Computed values

A surface O atom (bonded to 2 H and Hf; donating an H bond to O; 0.2 Å below the adsorbate-free surface's top heavy atom) beside intact adsorbed MoO2Cl2 on hydroxylated monoclinic HfO2(-111) slab carrying 2.3 terminal OH groups, 2.3 bridging OH groups and 2.3 H2O molecules per square nanometer of surface (coverage 0.76 × 10¹⁴ cm⁻²) was studied in r2SCAN on r2SCAN+rVV10 geometries (remark: a bond of the surface opens), where its Bader charge of O (ground state) equals -1.34 e and its Bader charge of O (with the core hole, counting its charge) equals -0.84 e.

Within rev-vdW-DF2, the band of the scissor of NH2 bonded to Hf and Si (one mode per cell) at the reacting site after the step N-H* + HfCl4 → N-HfCl3* + HCl on Si(100)-(2×1), with one NH2 and one H on each dimer, and every NH2 on the same side of the row (1.2 nm² cell) (remark: not checked against measurements; the product may have lower forms) is found to have an infrared intensity (per cell, field normal to the surface) of 1.4 km/mol.

An O atom (bonded to 3 Ga; 3.33 Å from the defect) at an O vacancy (charge +2; the missing O was bonded to 2 Ga and 1 Zn; nearest metals Ga at 1.9 Å, Ga at 2.1 Å, Zn at 2.5 Å, Ga at 3.4 Å and Ga at 3.5 Å) in amorphous GaZnO_x (Ga/Zn = 2/1) was studied in HSE06 on r2SCAN geometries (remark: such values missed their lab check; a learned potential made the glass), where its quadrupole coupling C_Q of ¹⁷O equals 4.61 MHz.

Within r2SCAN+rVV10, the ligand transfer O* + SO2Cl2 → O-SO2Cl* + Cl*, which hands Cl to a top Al atom (originally bonded to 3 O) on Al2O3(0001) (α phase, bare surface) (1.37 nm² supercell) (remark: not checked against measurements; includes a rearrangement of the surface) is found to have a reaction energy (from the separated reactants to the product) of -2.67 eV.